First-principles data

O vacancy with added H and F near the interface of amorphous SiO2 on amorphous InGaZnO4, 6.4 Å deep in a-InGaZnO4, measured from interface 1 | HISS (remark: one site in one model; shallow levels aren't counted) | stable charge across the gap of amorphous InGaZnO4 2 e
missing O atom with H added, near the boundary of amorphous HfO2 on amorphous InGaZnO4, 0.8 Å deep in a-InGaZnO4, measured from interface 1 | r2SCAN (remark: one site in one model; shallow levels aren't counted; the passivant doesn't stay bonded at the defect; includes a wider rearrangement of the stack) | stable charge across the gap of amorphous InGaZnO4 3 e